r2SCAN predicts that H8NC3Cl in P21/c (+2.4% uniaxial strain along [010], other dimensions held) has a total (electronic + ionic) dielectric constant of 4.1.
PBEsol predicts that orthorhombic KCNS (ε_[100] = +3%, uniaxial) has a total (electronic + ionic) dielectric constant of 6.4. In experiments on unstrained KCNS (Pbcm), the static permittivity is 7.9 (298 K, at 2 MHz).
PBEsol predicts that Pb4MgS5 in I4 (remark: doubtful) has a total (electronic + ionic) dielectric constant of 62.8.
PBEsol gives ordered Zr<sub>0.75</sub>Hf<sub>0.25</sub>O<sub>2</sub> in Pmm2 ([100]–[010] shear strain: +1.5%) a total (electronic + ionic) dielectric constant of 52.4.
PBEsol predicts that B<sub>6</sub>Sb in R-3m has a total (electronic + ionic) dielectric constant of 9.4.
N12 predicts that Li<sub>4</sub>UO<sub>5</sub> in I4/m (+2.25% (001) biaxial strain, out-of-plane dimension fixed) has a total (electronic + ionic) dielectric constant of 18.0.
PBEsol predicts that SrIn<sub>2</sub>CdCl<sub>6</sub> in R3 has a total (electronic + ionic) dielectric constant of 16.2.
PBEsol predicts that Li<sub>3</sub>BrI<sub>2</sub> in Imm2 has a total (electronic + ionic) dielectric constant of 5.0.
r2SCAN gives ordered KTa<sub>0.5</sub>Nb<sub>0.5</sub>O<sub>3</sub> in Cm (ε_[001] = +1%, uniaxial) a total (electronic + ionic) dielectric constant of 82.2. In the lab, KTa0.5Nb0.5O3 (alloy) shows a static permittivity of 290 (at 12.5 GHz, 350 nm film on R-plane sapphire, resonant cavity).
PBEsol gives ordered In<sub>0.2</sub>Ga<sub>0.4</sub>Al<sub>0.4</sub>P in I-4m2 (-4.5% (001) biaxial strain, out-of-plane dimension fixed) (remark: doubtful) a total (electronic + ionic) dielectric constant of 11.4.
PBEsol gives ScBN2 in P3m1 a total (electronic + ionic) dielectric constant of 35.8.
r²SCAN+D4 predicts that C6H5IN2 in P-1 has a total (electronic + ionic) dielectric constant of 5.7.
r2SCAN gives MgZn<sub>2</sub>O<sub>3</sub> in P3m1 (ε_[11-20] = -1.2%, uniaxial) a total (electronic + ionic) dielectric constant of 7.7.
PBEsol predicts that TiSi<sub>2</sub>O<sub>6</sub> in C2 has a total (electronic + ionic) dielectric constant of 5.6.
PBEsol predicts that Cs<sub>2</sub>UO<sub>4</sub> in I4/mmm has a total (electronic + ionic) dielectric constant of 12.4.
PBEsol predicts that KLiCdS<sub>2</sub> in C2/m has a total (electronic + ionic) dielectric constant of 9.4.
PBEsol gives Na<sub>6</sub>H<sub>4</sub>ClF in C2/m a total (electronic + ionic) dielectric constant of 10.2.
PBEsol predicts that Ba<sub>2</sub>TlSbO<sub>6</sub> in R-3 (remark: doubtful) has a total (electronic + ionic) dielectric constant of 24.8.
PBEsol gives Ruddlesden-Popper Sr2TiO4 in I4/mmm (+1.5% biaxial strain in the (001) plane, other dimensions held) a total (electronic + ionic) dielectric constant of 215.0. As measured, unstrained Sr2TiO4 (I4/mmm) has a static permittivity of 37 (ceramic, microwave frequency).
PBEsol gives Ag<sub>2</sub>SiSe<sub>3</sub> in Cmc2<sub>1</sub> (remark: doubtful) a total (electronic + ionic) dielectric constant of 12.5.
PBEsol gives CuAu-ordered GaP<sub>0.5</sub>As<sub>0.5</sub> (biaxially strained by +1% in the (001) plane) (remark: doubtful: the k-mesh, or the interpolation on it, may be too coarse) a total (electronic + ionic) dielectric constant of 14.6.
PBEsol predicts that TiGeO<sub>4</sub> in Cmmm (remark: doubtful) has a total (electronic + ionic) dielectric constant of 65.5.
r2SCAN gives UBi<sub>2</sub>O<sub>6</sub> in P-3m1 (biaxially strained by +1% in the (0001) plane) a total (electronic + ionic) dielectric constant of 47.3.
PBEsol gives ordered FrNa<sub>0.5</sub>Li<sub>0.5</sub>Te in P-4m2 a total (electronic + ionic) dielectric constant of 10.1.